DFT results

| Compound | Space group | System | Theory | Calculated band gap E_g [eV] | lab value |
|---|---|---|---|---|---|
| MnTl2Cl2Br4 | I4/mmm, No. 139 | - | HISS | 1.15 | - |
| CdZn4Te5 | I-4 | (100) surface, 14.6 Å film | DFT-PBEsol | 1.23 | - |
| Zr2Hf2C2SO | P2/m, No. 10 | - | DFT-r2SCAN | 0.00 | - |
| Mg2Ag3In | Cmmm | (010) surface, 20.8 Å film | DFT-HSE06 | 0.00 | - |
| Zn3LiRu2Zr6 | I4mm, No. 107 | - | DFT-r2SCAN | 0.00 | - |
| Pt8Ta | I4/mmm, No. 139 | - | HISS | 0.00 | - |
| TaTi2SiGe5 | C2, No. 5 | - | PBEsol+DMFT | 0.00 | - |
| AgPt2Se3 | P-3m1, No. 164 | - | WC | 0.00 | - |
| MoNb10(001) surface | C2/m, No. 12 | d_slab = 6.2 Å | DFT-PBEsol | 0.00 | - |
| Ru3Sr2O8(110) surface | C2/m, No. 12 | d_slab = 10.8 Å | DFT-PBEsol | 0.00 | - |
| Al2O3(001) surface | P21/c, No. 14 | d_slab = 5.0 Å | HSE12s | 5.89 | bulk Al2O3 (α, R-3c): band gap = 8.8 eV (direct) |
| SnMnSe4 | P2/m, No. 10 | two-dimensional crystal, 2-layer | DFT (LDA) | 0.00 | - |
| TiTl2LiCl6(10-10) surface | P-3m1, No. 164 | d_slab = 11.9 Å | DFT-HSE06 | 2.68 | - |
| alpha-IrV(100) surface | Cmmm, No. 65 | d_slab = 11.5 Å | HSE12s | 0.00 | - |
| Ti3NiAgAl | I4/mmm | - | DFT-r2SCAN | 0.00 | - |
| In2Ag3Au4(100) surface | C2/m, No. 12 | d_slab = 8.8 Å | DFT-HSE06 | 0.00 | - |